| Crystal | Symmetry | Case | Method | Result | measured |
|---|---|---|---|---|---|
| L12 Ni3Ge | Pm-3m | - | DFT (PBEsol) | density of states within about 0.2 eV of the Fermi level 0.587 states/eV per atom; mean Fermi velocity 1.454 10⁵ m/s; shear modulus (Hill average) 99.73 GPa; Young's modulus (Hill average) 260.0 GPa; elastic constant C11 318.2 GPa; elastic constant C12 171.9 GPa | C11 = 263 GPa (L12), C12 = 143 GPa (L12) |
| orthorhombic S | Pbam | - | WC | density of states within about 0.2 eV of the Fermi level 0.484 states/eV per atom; mean Fermi velocity 7.525 10⁵ m/s | - |
| zinc-blende ZnS | F-43m | - | r2SCAN meta-GGA | melting point 1841 K | ZnS (phase not stated): melting point = 1850 °C, or 2123 K |
| beta-Li3N | - | +0.75% isotropic strain within the (10-10) plane | HSE06@PBE | calculated band gap 2.29 eV | unstrained Li3N (P6/mmm): band gap = 2.2 eV (300 K) |